rhombohedral NaAlGe₂O₆ [R3] was studied in DFT-r2SCAN, where its heat of formation equals -2.16 eV atom⁻¹. Within r2SCAN, GaP, doped with 10^19 cm⁻³ Be, grown at 1000 °C with anion share 0.58 is found to have a log₁₀ of the valence-band hole concentration in cm⁻³ of 19.00, an acceptor level EA of 0.0392 eV and a supersaturation Δμ of -0.585 eV. Within DFT-r2SCAN, trigonal trizinc diarsenate [P3̄] is found to have a net magnetization of 0.00 μB per atom. Within DFT-r2SCAN, BaTh3Au2 [P4/mmm] is found to have a ρ of 11.26 g/cm^3, an energy relative to competing phases of 0 meV/atom, a cohesion energy of 4.94 eV atom⁻¹ and a total DOS at the Fermi energy of 0.90 per eV per atom. Within DFT-r2SCAN, orthorhombic PbAl₂S₄ [Cccm] is found to have a degree of elongation of the equilibrium particle shape of 2.65, an ECS flatness of 1, an area fraction of the dominant facet family in the Wulff shape of 56 %, a mean surface energy of the equilibrium morphology of 0.28 J m⁻², a formation energy of a 5 nm nanoparticle of -1.063 eV atom⁻¹ and a Wulff crystal sphericity of 0.81. Within r2SCAN+rVV10, cubic trirubidium antimonide [Fm3̄m] is found to have an atomic volume of 41.8 Å^3/atom. Within r2SCAN+rVV10, monoclinic RaSeS [P2₁/m] is found to have a net magnetization of 0.00 μB per atom. Within PBE, Ti on 1-plane MgS on InP(110) is found to have a Schottky barrier to the conduction band of 0.511 eV, a midgap state density (log10) of 14.14 per eV and cm², an ideal work of separation of 1.45 J m⁻² and an index of interface behavior S of 0.46.